## InGaZnO$_{4}$ (amorphous, quench rate = 270 K/ps), In atom (bonded to 6 O; 2.54 Å from the defect) at interstitial H (charge -1; as a hydroxyl; nearest metals Zn at 2.5 Å, In at 2.5 Å, In at 2.7 Å, Zn at 2.7 Å and Zn at 2.8 Å)
HSE06 on r2SCAN geometries results
remark: such values missed their lab check, which had only other elements; a learned potential made the glass; the structure isn't a minimum in HSE06; it may ionize in a larger cell; metals trap two of the electrons, and in HSE06 such forms are almost never as stable as charge +1; includes a lasting rearrangement of the glass
¹¹⁵In quadrupolar coupling constant C_Q: -121 MHz